DFT results

dissociative (e,2e) reaction of gas-phase Sn(O)H leading to neutral SnH and the O⁺ ion; ωB97M-V//ωB97X-D3(BJ) (remark: not checked against measurements); thermochemical threshold energy at 0 K: 17.31 eV
Si(OEt)4 adsorbed on amorphous Si3N4 with 4.3 NH2 and 4.3 NH per nm², non-dissociative adsorption, θ = 0.86 nm⁻²; RPBE-D3//r2SCAN+rVV10 (remark: not checked against measurements; one small patch, and a learned potential made the glass; the surface is metastable, as it has a lower form); adsorption energy (negative if bound): -0.96 eV
ZrCl$_2$Br$_2$ → ZrClBr$_2$ + Cl (gas phase); B2GP-PLYP-D3(BJ)//ωB97X-D3(BJ) (remark: not checked against measurements); bond dissociation energy at 0 K: 4.94 eV
clean (110) surface of molybdenum, reaction Mo(cht)(CO)3 → Mo(cht)(CO)2* + CO* (Mo(cht)(CO)3 = tricarbonyl(cycloheptatriene)molybdenum) at a full inhibitor layer of butanethiol (bound by BuSH → C4H9S* + ½ H2; 5.9 per nm²), less one molecule per cell,, in-plane cell area 1.54 nm², pressure of the gas 10 Pa; transition-state theory on r2SCAN+rVV10 (remark: not checked against measurements; a higher saddle may lie on the way; a spectator ligand has slipped on or left its metal; from a constrained structure, not a true saddle; other bonds change too; the inhibitors move aside, over an unknown barrier; the top may be a constrained point on the way into the layer; with estimated vibrations); log10 of the reverse rate constant in s⁻¹ (250 °C): -7.3
cubic zirconium nitride, $\mathrm{V_{N}}$-mediated $\mathrm{As_{N}}$ diffusion, path: the lowest for long-range travel; PBEsol (remark: a rival form or path lies close; not checked against measurements); migration barrier at a hydrostatic volume change of -1.5%: 3.668 eV; migration barrier at a hydrostatic volume change of +1.5%: 3.478 eV; migration barrier at -2% biaxial strain in the (001) plane in the most favourable orientation: 3.398 eV; migration barrier at +2% biaxial strain in the (001) plane in the most favourable orientation: 2.867 eV; migration barrier at -1% strain under uniaxial stress along [100] in the most favourable orientation: 3.397 eV; migration barrier at +1% strain under uniaxial stress along [100] in the most favourable orientation: 3.413 eV
gas-phase reaction Al(iBu)Cl2 → AlCl2 + iBu; ωB97M(2)//PBE0-D3(BJ) (remark: not checked against measurements); bond dissociation enthalpy at 298 K: 338.8 kJ/mol
hexafluorobutadiene adsorbed on bare W(110), non-dissociative adsorption, θ = 0.88 nm⁻²; rev-vdW-DF2 (remark: the same calculation in r2SCAN+rVV10 missed its lab check; at best metastable, as a reacted form is lower in r2SCAN+rVV10); adsorption energy (negative if bound): -2.73 eV
H-terminated GaN(0001), reaction GaCl3(g) + H* → GaCl2* + HCl(g) (exchange with a surface group; the molecule's Cl atom bonds to the surface group's H atom, and the rest of the molecule stays on the surface) at a surface Ga atom, θ(H) = 3/4, in-plane cell area 1.05 nm²; RPBE//r2SCAN+rVV10 (remark: not checked against measurements); adsorption energy before reaction (negative if bound): -0.52 eV; reaction energy (from the separated reactants to the separated products): -0.26 eV; reaction energy (from the separated reactants to the adsorbed products, before desorption): -0.13 eV; desorption energy of the gaseous product: -0.14 eV
thermal ALD of Al3Ti on Al-terminated Al3Ti(110) from Ti(N(CH3)2)2Cl2, then Al(CH3)3, doses: 10 Pa for 2 s then 100 Pa for 10 s, with 5 s purges; a mean-field microkinetic model on RPBE//rev-vdW-DF2 (worse than guessing on published processes) (remark: this model missed its lab check; growth from the precursor alone may be false; the model has no sink for the precursor's carbon, so any that stays limits growth; saturation is unsure, as dense layers rebuild the surface; no growth of Al3Ti, with solid TiC favoured; that may be false, as this functional puts deposition too far uphill); net Al growth per cycle (100 °C): 0.00 atoms/nm²; net Ti growth per cycle (100 °C): 0.00 atoms/nm²
β-ZrF4(100), reaction ZrCl* + F* + HCl(g) → ZrCl2* + HF(g) at a top Zr atom (originally bonded to 6 F), 1.54 nm² cell; HSE06-D3(BJ)//r2SCAN+rVV10 (remark: not checked against measurements); reaction energy of the ligand's uptake: 0.25 eV
wurtzite GaN with Zn on 25% of the cation sites and Hf on 25% of the cation sites, stress-free, one quasi-random Ga24Zn12Hf12N48 cell; HSE06 (remark: this method missed its lab check); theoretical band gap (counting any defect levels): 2.52 eV
NH$_2$ adsorbed at the Al-terminated γ-TiAl(110) surface; rev-vdW-DF2; net Bader charge on the adsorbate: -0.90 e; work function change on adsorption (one adsorbate per 1.37 nm²): -0.33 eV; highest harmonic wavenumber of the adsorbate: 3400 cm-1
gaseous MnI2⁻, quintet, anion of: manganese diiodide; ωB97X-D3(BJ); Mn-I distance (center to ligand): 2.543 Å; I-Mn-I angle: 180 degrees
InGaZnO4 [P2/m], W on In's site next to a vacancy of Ga, with its cations ordered, in its lowest form at each charge; HSE06 (remark: not checked against measurements); relaxation volume (charge +2, Fermi level at the valence band top): 6.7 Å³; relaxation volume (charge +2, Fermi level at the conduction band bottom): 14.1 Å³
Si-terminated fluorite NiSi2(111) under a thin melt-quenched TaN layer, 151 Å² surface cell, crystal cut with its topmost layer 0.78 Å above the adjacent (Ni) layer, covered by 44 atoms/nm², mean of 2 samples; LAK + Boltzmann transport (remark: the same calculation in r2SCAN missed its lab check on pure metals; a learned potential made the layer); diffuseness 1 - p of electron scattering (share of drift momentum lost, 0 if specular): 0.802; added resistivity times thickness per surface of a thick film: 25.11 μΩ cm nm
Hhfac adsorbed on Rh(211), Hhfac: hexafluoroacetylacetone (enol); detailed balance with unit sticking on optB88-vdW//rev-vdW-DF2 (remark: the same calculation in rev-vdW-DF2 missed its lab check on binding energies); log10 of the desorption rate constant in s⁻¹ (200 °C): -4.5; log10 of the desorption rate constant in s⁻¹ (300 °C): -0.5; log10 of the desorption rate constant in s⁻¹ (400 °C): 2.4